PBE0-D3(BJ) on r2SCAN+rVV10 geometries gives one triplet O2 molecule in amorphous SiO2 of ordinary density, built by bond switching (at one cell's bottleneck, in a ring of 10 Si and 10 O atoms, centred 2.62 Å from the nearest atom of the undisturbed glass, closest contact O to O 2.64 Å) (remark: the same calculation in r2SCAN+rVV10 missed its lab check on average over such films; the glass is a bond-switching model; the search can miss sites where the gas takes an electron or reacts) an activation energy for permeation, from the gas phase to the top of the easiest path through the glass of 0.25 eV and a migration energy Em (deepest site to the peak of the lowest-barrier path across the glass) of 0.48 eV.

r2SCAN + T-matrix and Boltzmann transport gives a germanium dopant on an aluminum site (GeAl) in alpha-aluminum(III) oxide (space group R-3c, rhombohedral) (charge state +1, free-carrier scattering neglected, defect concentration 1 × 10²⁰ cm⁻³) (remark: this method missed its lab check on dopants that give free carriers) a mean rate of pure mass-difference scattering of phonons by defects at 2 THz of 0.24 ns⁻¹, a mean rate of pure mass-difference scattering of phonons by defects at 3 THz of 1.6 ns⁻¹, a mean rate of pure mass-difference scattering of phonons by defects at 4 THz of 8.0 ns⁻¹, a mean rate of pure mass-difference scattering of phonons by defects at 6 THz of 140 ns⁻¹, a mean rate of pure mass-difference scattering of phonons by defects at 8 THz of 87 ns⁻¹ and a mean rate of pure mass-difference scattering of phonons by defects at 12 THz of 39 ns⁻¹.

HSE06 gives Cl on P's site in zinc-blende GaP (space group F-43m) (in its lowest form at each charge) (remark: not checked against measurements) a lowest eigenvalue of the elastic dipole tensor in charge state 0 (positive for lattice expansion) of -7.8 eV, a second-largest principal component of the elastic dipole tensor for charge state 0 (positive if the defect expands the lattice) of 5.4 eV and an elastic dipole tensor, max. principal value (q = 0, > 0 for expansion) of 10.4 eV.

r2SCAN+rVV10 predicts that a surface Hf atom (bonded to 5 O, and to O of the adsorbate; 0.9 Å below the adsorbate-free surface's top heavy atom) beside reacted acetic acid (split into C2H3O (on Hf and O) and OH (on Hf)) on bare monoclinic HfO2(001) (coverage 0.95 per nm²) (remark: the surface is metastable, as it has a lower form; other products may be lower) has a minimum Hf–O bond length of 2.04 Å, a maximum Hf–O bond length of 2.25 Å and a Hf–O bond length to the adsorbate of 2.11 Å.

PBEsol ΔSCF on r2SCAN geometries gives a copper dopant on a zirconium site (CuZr) in monoclinic zirconium(IV) oxide (space group P21/c, monoclinic) (charge -3, atom: O with 3 Zr at 2.05 to 2.17 Å, 3.1 Å from the defect) (remark: such values missed their lab check) an O 1s core-level shift relative to the same site in the perfect crystal of -1.18 eV and a ΔEB(O 1s) relative to the perfect-crystal O site average of -0.95 eV.

r2SCAN+rVV10//rev-vdW-DF2 gives I adatom on Al-terminated Al3Ta(110) (remark: the same calculation in rev-vdW-DF2 missed its lab check on binding energies) a harmonic ΔG_ads at 200 °C, 10 Pa of -1.93 eV, a harmonic ΔG_ads at 300 °C, 10 Pa of -1.73 eV and a harmonic ΔG_ads at 400 °C, 10 Pa of -1.53 eV.

optB88-vdW//rev-vdW-DF2 predicts that the reaction Me-amd* → CH3NC(CH3)NCH2* + H* on Al/Ir-terminated IrAl(110) (Me-amd: N,N'-dimethylacetamidinate) (remark: not checked against measurements) has an energy change of the surface reaction, each species adsorbed on its own of -0.41 eV.

CCSD(T)//PBE0-D3(BJ) gives the gas-phase reaction [GeMe2]2 → 2 GeMe2 (remark: not checked against measurements; a structure keeps a stray imaginary mode) an enthalpy of dissociation at 298 K of 161.1 kJ/mol.